First-principles data

amorphous InGaZnO_x (In/Ga/Zn molar ratio 1/3/6), O atom (bonded to 4 Zn at 1.94 to 2.03 Å), defect-free, quenched sample 6
functional: HSE06 on r2SCAN geometries
remark: such values missed their lab check; a learned potential made the glass
quadrupole coupling C_Q of ¹⁷O: -3.13 MHz